DFT results

formula; symmetry; system; method; remark; density of states within about 0.4 eV of the Fermi level [states/eV per atom]
In₃Ga₃N₄As₂; #8; neutral gallium-on-indium antisite (next to 1 N), supercell of 36 atoms; GGA-PBEsol; -; 0.084
YAsTe; #129; neutral yttrium-on-tellurium antisite, supercell of 48 atoms; AM05; doubtful: the cells may differ in a second way, such as a distortion that only some of them made, so their differences needn't come from the stated change; 0.245